Within PET-OMat-S (machine-learned potential), monoclinic KFeAgF6 (C2) is found to have an isotropic shear modulus μ (Hill approximation) of 14.34 GPa, a Young's modulus E in the Hill approximation of 36.81 GPa, a VRH Poisson's ratio of 0.284, a polycrystalline P-wave velocity of 3.772 km s⁻¹, a speed of sound (shear waves, polycrystal) of 2.073 km s⁻¹ and a Debye characteristic temperature from elastic data of 264.9 K.
Within SevenNet-0 (machine-learned potential), monoclinic SrSbO2Cl (P2_1/m) is found to have an isotropic shear modulus μ (Hill approximation) of 15.43 GPa, a Young's modulus E in the Hill approximation of 40.12 GPa, a VRH Poisson's ratio of 0.300, a polycrystalline P-wave velocity of 3.606 km s⁻¹, a speed of sound (shear waves, polycrystal) of 1.927 km s⁻¹ and a Debye characteristic temperature from elastic data of 228.3 K.
Within PET-OMAD-S+D3(BJ) (machine-learned potential), tetragonal Al2GeSe (I-42d) is found to have an isotropic shear modulus μ (Hill approximation) of 28.13 GPa, a Young's modulus E in the Hill approximation of 73.26 GPa, a C11 of 84.13 GPa, a C12 of 51.93 GPa, a C13 of 48.20 GPa and a C33 of 89.81 GPa.
MoSi7C8 (P3m1) was studied in PET-OMAD-S (machine-learned potential), where its isotropic shear modulus μ (Hill approximation) equals 134.7 GPa, its Young's modulus E in the Hill approximation equals 333.8 GPa, its C11 equals 418.4 GPa, its C12 equals 118.9 GPa, its C13 equals 90.35 GPa and its C33 equals 487.2 GPa.
Within SevenNet-0 (machine-learned potential), orthorhombic RuFeP2 (Pmc2_1) (remark: doubtful: it relaxed to a cell whose proportions differ from the given one's by over 8%) is found to have an isotropic shear modulus μ (Hill approximation) of 64.67 GPa, a Young's modulus E in the Hill approximation of 175.2 GPa, a VRH Poisson's ratio of 0.354, a polycrystalline P-wave velocity of 6.285 km s⁻¹, a speed of sound (shear waves, polycrystal) of 2.984 km s⁻¹ and a Debye characteristic temperature from elastic data of 430.5 K.
monoclinic CdC2N2S2 (C2/c) was studied in r²SCAN, where its isotropic shear modulus μ (Hill approximation) equals 7.09 GPa, its Young's modulus E in the Hill approximation equals 18.46 GPa, its VRH Poisson's ratio equals 0.302, its polycrystalline P-wave velocity equals 2.960 km s⁻¹, its speed of sound (shear waves, polycrystal) equals 1.575 km s⁻¹ and its Debye characteristic temperature from elastic data equals 196.4 K.
Ir2CoZn (I-4m2) was studied in PET-OMat-S (machine-learned potential), where its isotropic shear modulus μ (Hill approximation) equals 100.9 GPa, its Young's modulus E in the Hill approximation equals 264.8 GPa, its C11 equals 314.4 GPa, its C12 equals 187.6 GPa, its C13 equals 190.3 GPa and its C33 equals 353.7 GPa.
Within MACE-MPA-0+D3(BJ) (machine-learned potential), Ca2BiSbO6 (R-3) is found to have an isotropic shear modulus μ (Hill approximation) of 57.50 GPa, a Young's modulus E in the Hill approximation of 149.8 GPa, a C11 of 237.7 GPa, a C12 of 116.4 GPa, a C13 of 74.71 GPa and a C33 of 166.4 GPa.
tetragonal Ta3Cr (P4/mmm) was studied in MACE-MPA-0 (machine-learned potential), where its isotropic shear modulus μ (Hill approximation) equals 66.65 GPa, its Young's modulus E in the Hill approximation equals 182.3 GPa, its C11 equals 355.6 GPa, its C12 equals 184.0 GPa, its C13 equals 173.2 GPa and its C33 equals 304.6 GPa.
tetragonal Ir4Ni4Pd (I4/mmm) was studied in PET-OMat-S (machine-learned potential), where its isotropic shear modulus μ (Hill approximation) equals 110.9 GPa, its Young's modulus E in the Hill approximation equals 288.8 GPa, its C11 equals 416.7 GPa, its C12 equals 131.3 GPa, its C13 equals 185.4 GPa and its C33 equals 351.1 GPa.
Pb3TiO5 (P21) was studied in PBEsol, where its isotropic shear modulus μ (Hill approximation) equals 21.19 GPa, its Young's modulus E in the Hill approximation equals 47.95 GPa and its VRH Poisson's ratio equals 0.131.
Ca4SeTe3 (Cmmm) was studied in PBEsol, where its isotropic shear modulus μ (Hill approximation) equals 27.33 GPa, its Young's modulus E in the Hill approximation equals 67.64 GPa and its VRH Poisson's ratio equals 0.237.